We ran PBEsol0 on LiH3N3C3S3Cl in R3m, No. 160 and found that its volume is 16.0 Å3/atom. When Cd3SnPb2As3Sb3 in Cm is calculated with DFT-HSE06, the volume is 32.5 Å3/atom.